Calculated properties

According to PBEsol, the band of the antisymmetric P-H stretch of PH2 bonded to Ge (one mode per cell) at the reacting site after the step PH3(g) → PH2* + H* (at the two atoms of one dimer (bare Ge and bare Ge)) on clean Si(001)-(2×1) surface (2.4 nm² per periodic cell) (remark: not checked against measurements; the product may have lower forms; rough, from few k-points) has an in-plane IR intensity per cell (x + y) of 13 km/mol.
According to rev-vdW-DF2, the band of the bend of CH bonded to two C and Hf (mixed with the C-C stretch of CH bonded to two C and Hf; the highest in wavenumber of 6 such; 2 modes per cell) at the reacting site after the step O-H* + HfCp(NMe2)3 → O-Hf(C5H5)(NMe2)2* + HNMe2 on low-cristobalite SiO₂(101) (single-silanol coverage: 4.9 nm⁻²) (1.6 nm² per periodic cell) (remark: not checked against measurements; the product may have lower forms) has an I_IR per cell (E ⊥ surface) of 3.1 km/mol.